First-principles data

compound, method, shortest interatomic distance across the interface [Å], interface dipole potential [eV]
WC-type MoP (0001) deposited on hexagonal WS2 (0001), r2SCAN+rVV10, 2.43, -0.29
I4/mmm MoSi2(001) on P42/mnm Bi2MgO6(100), r2SCAN+rVV10, 1.57, -2.69
fcc Cu (110) deposited on orthorhombic Sr2SnS4 (010), r2SCAN+rVV10, 2.25, 1.77
fcc Rh (111) deposited on hexagonal SrIn2P2 (0001), r2SCAN+rVV10, 2.55, 0.45
Fm-3m Co2MnSi(111) on P-3m1 TiS2(0001), r2SCAN+rVV10, 2.04, -1.96
tetragonal SrNb4O6 (001) deposited on cubic BaO (100), r2SCAN+rVV10, 2.20, 2.35
monoclinic Ni3Sn4 (001) deposited on tetragonal PbClF (001), r2SCAN+rVV10, 2.30, -0.87
hexagonal PtSn (10-11) deposited on tetragonal SrS2 (001), r2SCAN+rVV10, 2.38, -1.10
cubic HfB12 (110) deposited on rhombohedral RbNdS2 (10-14), r2SCAN+rVV10, 1.92, 2.66
Fm-3m NdSe(100) on P63mc InN(11-20), r2SCAN+rVV10, 2.40, -1.57
rock-salt LiH (100) deposited on orthorhombic Au2O3 (110), r2SCAN+rVV10, 0.99, -3.16
cubic TiRu (100) deposited on cubic ScN (100), r2SCAN+rVV10, 1.99, 0.71
P4/mbm Mo3B2(100) on P42/mnm MnF2(101), r2SCAN+rVV10, 2.08, 0.23
TiSi2 (010) (Cmcm) deposited on tetragonal Ba2OTe (001), r2SCAN+rVV10, 2.84, 1.34
Pm-3m TmIn3(100) on R-3c ScBO3(10-14), r2SCAN+rVV10, 2.21, 0.21
monoclinic Pt5Se4 (001) deposited on orthorhombic Sb2Se3 (100), r2SCAN+rVV10, 2.49, 0.44